{"formula": "O4PTl", "sg": "I4_1/amd", "xc": "r2SCAN+rVV10", "ρ_calc [g cm⁻³]": 6.98, "energy above the convex hull of competing phases [meV per atom]": 39, "cohesive energy per atom [eV per atom]": 4.63}
{"formula": "Al5Cu5GeO12", "sg": "P2/m", "xc": "r2SCAN+U+rVV10", "ρ_calc [g cm⁻³]": 5.01, "energy above the convex hull of competing phases [meV per atom]": 44}
{"formula": "Ta3AlN", "sg": "Cmcm", "xc": "r2SCAN", "ρ_calc [g cm⁻³]": 13.44, "energy above the convex hull of competing phases [meV per atom]": 74, "cohesive energy per atom [eV per atom]": 7.14, "DOS at the Fermi level [per eV per atom]": 0.42}
{"formula": "Ge5Sb5Ti4W", "sg": "Fmmm", "xc": "r2SCAN", "ρ_calc [g cm⁻³]": 7.64, "energy above the convex hull of competing phases [meV per atom]": 199, "cohesive energy per atom [eV per atom]": 4.08, "DOS at the Fermi level [per eV per atom]": 0.35}
{"formula": "Cd6InMg11S12Se6", "sg": "P1", "xc": "r2SCAN", "ρ_calc [g cm⁻³]": 3.54, "energy above the convex hull of competing phases [meV per atom]": 65, "cohesive energy per atom [eV per atom]": 3.43}
{"formula": "YGaO3", "sg": "Pnma", "xc": "r2SCAN+rVV10", "ρ_calc [g cm⁻³]": 5.61, "energy above the convex hull of competing phases [meV per atom]": 47, "cohesive energy per atom [eV per atom]": 6.23}
{"formula": "Al4Mg19Ra6", "sg": "F-43m", "xc": "r2SCAN", "ρ_calc [g cm⁻³]": 3.73, "cohesive energy per atom [eV per atom]": 1.97}
{"formula": "Co3Ga4", "sg": "Amm2", "case": "no spin", "xc": "r2SCAN", "ρ_calc [g cm⁻³]": 8.61, "cohesive energy per atom [eV per atom]": 3.78, "DOS at the Fermi level [per eV per atom]": 0.395}